First-principles data

According to one-shot HSE06 on r2SCAN+rVV10 orbitals and geometries, a free-standing β-Ga2O3 (100) slab (C2/m phase) with 6 cation layers (1 substitutional In on Ga sites per 35 Å² cell, cation layer 2, no adsorbates, 2×1 in-plane supercell, hkl relative to a 12.2 Å × 3.0 Å × 5.8 Å cell) (remark: not checked against measurements) has a solution energy (taking up bixbyite In2O3 and giving off β-Ga2O3) of 0.218 eV per In.
According to r2SCAN on r2SCAN+rVV10 geometries, a free-standing (101) slab of tetragonal (P42/nmc) Hf0.5Zr0.5O2 with 6 cation layers (3.6 × 3.6 × 5.2 Å indexing cell, Hf,Zr alternating planes, bare, 2 In_Hf with 1 V_O per 45 Å² cell, surface-cation-layer dopants) (remark: not checked against measurements; includes the doped film's leaving its phase) has a dopant solution energy per In atom, bixbyite In2O3 consumed and monoclinic HfO2 released of -0.355 eV per In and an E_vac offset change vs. undoped film (dopant-side face − far face) of 1.86 eV.